Computed values

Task: estimate the DFT (r2SCAN) result for GaGeN3Zn(101) surface in P21.
Answer: E_vac − E_VBM 5.84 eV

Q: What does DFT (r2SCAN) give for Hf3O10Zn4 in Pmn21?
A: The formation energy is -2.74 eV atom⁻¹.

Task: estimate the hybrid DFT (HSE06) result for GeSiO4 in I-4.
Answer: computed VBM–CBM gap 6.78 eV

Task: estimate the DFT (r2SCAN) result for MnNb3Se6 in P6322.
Answer: computed VBM–CBM gap 0.00 eV